Simulation summary

formula; system; method; remark; result
clean (0001) surface of ruthenium; "reaction HfCp2Me2 → Hf(C5H5)Me2* + C5H5* (HfCp2Me2 = bis(cyclopentadienyl)dimethylhafnium) at a full inhibitor layer of bis(dimethylamino)dimethylsilane (bound by SiMe2(NMe2)2 → SiC6H17N2* + ½ H2; 1.9 per nm²), less one molecule per cell,, surface cell area 1.57 nm²"; r2SCAN+rVV10; "not checked against measurements; an unconfirmed saddle"; "ΔE‡ relative to the separated reactants -0.54 eV; surface reaction barrier starting from the adsorbed state 0.99 eV"
clean (111) surface of copper; "reaction Ru(acac)2(CO)2 → Ru(acac)(CO)2* + acac* (Ru(acac)2(CO)2 = bis(acetylacetonato)dicarbonylruthenium) at a full inhibitor layer of aniline (bound by aniline → C6H6N* + ½ H2; 5.4 per nm²), less one molecule per cell,, surface cell area 1.48 nm²"; optB88-vdW//r2SCAN+rVV10; "not checked against measurements; a higher saddle may lie on the way; a surface atom is drawn up, over an unknown barrier; an unconfirmed saddle; the inhibitors move aside, over an unknown barrier"; "ΔE‡ relative to the separated reactants 1.58 eV; surface reaction barrier starting from the adsorbed state 2.36 eV; inhibitor-induced shift in transition-state energy (inhibited minus uninhibited surface, each at its best site) 2.71 eV"
amorphous HfO₂ film surface with an areal OH density of 6.7/nm²; "reaction [C6H6N]* + GaMe3 → Me* + [C6H6N]GaMe2 (GaMe3 = trimethylgallium) at a full inhibitor layer of aniline (bound by aniline + OH* → C6H6N* + H2O; 4.2 per nm²), surface cell area 1.19 nm²"; rev-vdW-DF2//r2SCAN+rVV10; "not checked against measurements; from a constrained structure, not a true saddle; one patch of a glass that a learned potential made"; "ΔE‡ relative to the separated reactants 1.39 eV; surface reaction barrier starting from the adsorbed state 1.84 eV"
amorphous SiO₂ film surface with an areal OH density of 4.1/nm²; reaction CCTBA → Co2(CO)5(C6H10)* + CO (CCTBA = dicobalt hexacarbonyl tert-butylacetylene), surface cell area 1.45 nm²; HSE06-D3(BJ)//r2SCAN+rVV10; "r2SCAN+rVV10 missed its lab check on barriers; an approximate top, which may be no true saddle; an unconfirmed saddle; its electronic state is in doubt; one patch of a glass that a learned potential made; the saddle may be that of another motion; the slab has a lower form"; ΔE‡ relative to the separated reactants 0.36 eV
amorphous Al2O3 with 7.2 OH per nm²; "reaction O-H* + InCp → O-In* + CpH (InCp = (cyclopentadienyl)indium) at a full inhibitor layer of (dimethylamino)trimethylsilane (bound by SiMe3(NMe2) + H* → SiC3H9* + C2H7N; 2.7 per nm²), less one molecule per cell,, 1.11 nm² cell"; rev-vdW-DF2//r2SCAN+rVV10; "not checked against measurements; one patch of a glass that a learned potential made; the slab has a lower form"; "ΔE‡ relative to the separated reactants -0.01 eV; surface reaction barrier starting from the adsorbed state 0.75 eV; inhibitor-induced shift in transition-state energy (inhibited minus uninhibited surface, each at its best site) 0.03 eV; reaction energy to the adsorbed products, relative to the separated reactants -1.09 eV; energy of the separated products relative to the separated reactants -0.56 eV"
clean (110) surface of tungsten; "reaction Hf(NMe2)4 → C8H23HfN4* + H* (by C-H scission; Hf(NMe2)4 = tetrakis(dimethylamido)hafnium) at a full inhibitor layer of butyltrihydroxysilane (bound by Si(nBu)(OH)3 → SiC4H11O3* + ½ H2; 5.4 per nm²), surface cell area 1.48 nm²"; optB88-vdW//r2SCAN+rVV10; "not checked against measurements; from a constrained structure, not a true saddle; includes a rearrangement of the surface; other bonds change too; the inhibitors move aside, over an unknown barrier"; "ΔE‡ relative to the separated reactants 7.88 eV; surface reaction barrier starting from the adsorbed state 8.65 eV; inhibitor-induced shift in transition-state energy (inhibited minus uninhibited surface, each at its best site) 10.80 eV"
TiN(100) (clean surface); "reaction Mo(CO)6 → Mo(CO)5* + CO* at a full inhibitor layer of benzotriazole (bound by benzotriazole → C6H4N3* + ½ H2; 5.0 per nm²), surface cell area 1.78 nm²"; optB88-vdW//r2SCAN+rVV10; "not checked against measurements; from a constrained structure, not a true saddle"; "ΔE‡ relative to the separated reactants 7.28 eV; surface reaction barrier starting from the adsorbed state 7.78 eV; inhibitor-induced shift in transition-state energy (inhibited minus uninhibited surface, each at its best site) 8.09 eV"
bare Mo(110); "reaction MoO2Cl2 → MoO2Cl2* (between the inhibitors) at a full inhibitor layer of CF3C2H4SH (bound by CF3C2H4SH → C3H4SF3* + ½ H2; 5.9 per nm²), less one molecule per cell,, 1.54 nm² cell"; optB88-vdW//r2SCAN+rVV10; "not checked against measurements; the reference layer relaxed to a lower form; the top may be a constrained point on the way into the layer"; "ΔE‡ relative to the separated reactants 0.10 eV; surface reaction barrier starting from the adsorbed state 0.62 eV"
amorphous MoO₃ with an OH density of 4.1 nm⁻², as a model of native Mo oxide; reaction RuCp2 → Ru(C5H5)* + C5H5* (RuCp2 = bis(cyclopentadienyl)ruthenium), surface cell area 1.46 nm²; rev-vdW-DF2//r2SCAN+rVV10; "r2SCAN+rVV10 missed its lab check on barriers; a higher saddle may lie on the way; a lower path may exist; one patch of a glass that a learned potential made; the path was followed in a higher electronic state; the saddle covers only part of the step"; ΔE‡ relative to the separated reactants 1.93 eV
NH₂- and H-passivated Si(100)-(2×1) with one of each on every dimer and the NH₂ groups lined up on a single side of the row; reaction Si-H* + MoCl5 → Si-Cl* + MoHCl4, surface cell area 1.18 nm²; optB88-vdW//r2SCAN+rVV10; r2SCAN+rVV10 missed its lab check on barriers; ΔE‡ relative to the separated reactants -0.70 eV
wurtzite CoO(0001) with 5.7 bridging OH per nm² (a model of cobalt's native oxide); "reaction [C4H9S]* + MoO2Cl2 → Cl* + [C4H9S]MoO2Cl at a full inhibitor layer of butanethiol (bound by BuSH + OH* → C4H9S* + H2O; 5.7 per nm²), less one molecule per cell,, 1.40 nm² cell"; rev-vdW-DF2//r2SCAN+rVV10; "not checked against measurements; from a constrained structure, not a true saddle; its electronic state is in doubt; the top may be a constrained point on the way into the layer; this method nearly closes the oxide's gap"; ΔE‡ relative to the separated reactants 0.58 eV